Calculated properties

Task: estimate the HSE06 on r²SCAN geometries result for an O atom (bonded to 1 In and 2 Ga; 3.26 Å from the defect) at an O vacancy (charge +2; the missing O was bonded to 1 In, 1 Ga and 2 Zn; nearest metals Zn at 2.1 Å, In at 2.2 Å, Zn at 2.3 Å, Ga at 2.6 Å and Ga at 3.6 Å) in a-InGaZnO4 (cooling rate 3 K/ps) (remark: such values missed their lab check; a learned potential made the glass; includes a lasting rearrangement of the glass).
Answer: ¹⁷O quadrupolar coupling constant C_Q 6.59 MHz